Q: What does r2SCAN+rVV10 give for monoclinic rubidium tetraiodozincate (Rb$_{2}$ZnI$_{4}$) (P2$_{1}$/m)?
A: The stiffness coefficient c$_{46}$ is -1.1 GPa.